Simulation summary

## Pb2CaI6 in R-3m
r2SCAN shifted to the HSE06 gap + spin-orbit coupling results
refractive index at 589 nm (E ⊥ c): 2.75
refractive index nc at 589 nm: 2.56

## HfY3Tl3S8 in R-3m
r2SCAN+rVV10 shifted to the HSE06 gap results
refractive index at 589 nm (E ⊥ c): 2.69
refractive index nc at 589 nm: 2.78

## Nb2ZrBaO8 in P-3m1
r2SCAN shifted to the HSE06 gap results
refractive index at 589 nm (E ⊥ c): 1.86
refractive index nc at 589 nm: 1.93

## Ir4Sr7O15 in P21
r2SCAN shifted to the HSE06 gap results
refractive index nb at 589 nm: 1.98
principal refractive index at 589 nm (axis inclined 45° to c): 2.13
RI at 589 nm (vibration direction 43° from a): 2.91

## IrSe2 in Pnma
r2SCAN shifted to the HSE06 gap results
index of refraction along a at a wavelength of 589 nm: 5.33
refractive index nb at 589 nm: 4.77
refractive index nc at 589 nm: 5.20

## Cs6RaBr8 in R-3
r2SCAN+rVV10 shifted to the HSE06 gap results
refractive index at 589 nm (E ⊥ c): 1.69
refractive index nc at 589 nm: 1.68

## MgCoGe2O6 in P21/c
r2SCAN+U shifted to the HSE06 gap results
refractive index at 589 nm nearly normal to the ab plane: 1.83
refractive index nb at 589 nm: 1.85
RI at 589 nm (vibration direction 4° from a): 1.86

## RbYbBr3 in Pnma
r2SCAN shifted to the HSE06 gap + spin-orbit coupling results
index of refraction along a at a wavelength of 589 nm: 1.80
refractive index nb at 589 nm: 1.80
refractive index nc at 589 nm: 1.79

## MnPbNa2Br6 in R3
r2SCAN+U+rVV10 shifted to the HSE06 gap results
refractive index at 589 nm (E ⊥ c): 2.03
refractive index nc at 589 nm: 2.02

## U2AcCs3S9 in P-3m1
r2SCAN+rVV10 shifted to the HSE06 gap results
refractive index at 589 nm (E ⊥ c): 1.90
refractive index nc at 589 nm: 3.00

## PaIn2KCl8 in P2/m
r2SCAN+rVV10 shifted to the HSE06 gap results
RI at 589 nm (vibration direction 23° from a): 1.93
refractive index nb at 589 nm: 2.24
principal refractive index at 589 nm (axis inclined 37° to c): 2.60

## Tm2BaS4 in Pnma
r2SCAN+rVV10 shifted to the HSE06 gap results
index of refraction along a at a wavelength of 589 nm: 2.42
refractive index nb at 589 nm: 2.48
refractive index nc at 589 nm: 2.46

## C32H32N2O4S4 in P-1
r2SCAN+rVV10 shifted to the HSE06 gap results
principal refractive index at 589 nm (axis inclined 51° to c): 1.59
RI at 589 nm (vibration direction 38° from a): 3.39
refractive index at 589 nm in a direction 40° from the b axis: 2.08

## Rb2GdYO4 in P-3m1
r2SCAN shifted to the HSE06 gap results
refractive index at 589 nm (E ⊥ c): 1.89
refractive index nc at 589 nm: 1.83

## WNi2ZnO6 in R3
r2SCAN+U shifted to the HSE06 gap results
refractive index at 589 nm (E ⊥ c): 2.32
refractive index nc at 589 nm: 2.24

## PaI3Br in C2/m
r2SCAN+rVV10 shifted to the HSE06 gap results
principal refractive index at 589 nm (axis inclined 7° to c): 1.94
refractive index nb at 589 nm: 2.01
n (λ = 589 nm, E nearly ⊥ bc): 2.18

## Gd2Sc2BI5 in C2/m
r2SCAN+rVV10 shifted to the HSE06 gap results
refractive index nb at 589 nm: 1.77
n (λ = 589 nm, E nearly ⊥ bc): 2.72
principal refractive index at 589 nm (axis inclined 6° to c): 2.68

## SrDy2Al2O7 in I4/mmm
r2SCAN shifted to the HSE06 gap results
refractive index at 589 nm (E ⊥ c): 1.92
refractive index nc at 589 nm: 1.94

## C20H40CuN6O8 in P-1
r2SCAN+rVV10 shifted to the HSE06 gap results
refractive index at 589 nm in a direction 23° from the b axis: 1.52
principal refractive index at 589 nm (axis inclined 5° to c): 1.67
n (λ = 589 nm, E nearly ⊥ bc): 1.68

## NbK2BrCl6 in P1
r2SCAN+rVV10 shifted to the HSE06 gap results
principal refractive index at 589 nm (axis inclined 14° to c): 1.57
RI at 589 nm (vibration direction 8° from a): 1.79
index of refraction at 589 nm for light polarized almost perpendicular to the ac-plane: 1.89

## CsSbP2S7 in C2
r2SCAN+rVV10 shifted to the HSE06 gap results
refractive index at 589 nm normal to the ab plane: 2.46
refractive index nb at 589 nm: 2.74
index of refraction along a at a wavelength of 589 nm: 2.81

## IrPtLi4O6 in C2
r2SCAN shifted to the HSE06 gap results
refractive index nb at 589 nm: 0.94
RI at 589 nm (vibration direction 32° from a): 2.14
principal refractive index at 589 nm (axis inclined 52° to c): 2.55

## LiB13C2 in Imma
r2SCAN shifted to the HSE06 gap results
index of refraction along a at a wavelength of 589 nm: 2.61
refractive index nb at 589 nm: 2.79
refractive index nc at 589 nm: 2.65

## BeCd4Te5 in I-4
r2SCAN+rVV10 shifted to the HSE06 gap results
refractive index at 589 nm (E ⊥ c): 3.06
refractive index nc at 589 nm: 3.08

## KGeIO6 in P312
r2SCAN shifted to the HSE06 gap results
refractive index at 589 nm (E ⊥ c): 1.78
refractive index nc at 589 nm: 1.70

## C12H21ClN2O in P-1
r2SCAN+rVV10 shifted to the HSE06 gap results
refractive index at 589 nm in a direction 19° from the b axis: 1.59
principal refractive index at 589 nm (axis inclined 35° to c): 1.76
RI at 589 nm (vibration direction 29° from a): 1.77

## CoInB2O6 in R-3
r2SCAN+U shifted to the HSE06 gap results
refractive index at 589 nm (E ⊥ c): 2.09
refractive index nc at 589 nm: 1.93

## Np(PO4)F in C2/m
r2SCAN shifted to the HSE06 gap results
refractive index at 589 nm in a direction 3° from the b axis: 1.74
principal refractive index at 589 nm (axis inclined 4° to c): 1.77
n (λ = 589 nm, E nearly ⊥ bc): 1.78

## CsTlAg2Br6 in R3
r2SCAN+rVV10 shifted to the HSE06 gap results
refractive index at 589 nm (E ⊥ c): 2.41
refractive index nc at 589 nm: 2.21

## Ir2LaO6 in P-31m
r2SCAN shifted to the HSE06 gap results
refractive index at 589 nm (E ⊥ c): 0.76
refractive index nc at 589 nm: 2.03

## IrScBa3O6 in R-3c
r2SCAN shifted to the HSE06 gap results
refractive index at 589 nm (E ⊥ c): 2.17
refractive index nc at 589 nm: 2.34

## PaNH2 in Pmmn
r2SCAN shifted to the HSE06 gap results
index of refraction along a at a wavelength of 589 nm: 3.44
refractive index nb at 589 nm: 3.45
refractive index nc at 589 nm: 3.43